- TiN (titanium nitride) in Fm-3m, chlorine trapped by the titanium vacancy: r2SCAN+rVV10 on rescaled r2SCAN geometries (remark: not checked against measurements; the small cell strains the interstitial, raising its energy) log10 of the vacancy-to-host-atom ratio at which half of the chlorine is trapped at 100 °C -38.3, log10 of the vacancy-to-host-atom ratio at which half of the chlorine is trapped at 400 °C -21.2, log10 of the vacancy-to-host-atom ratio at which half of the chlorine is trapped at 800 °C -13.2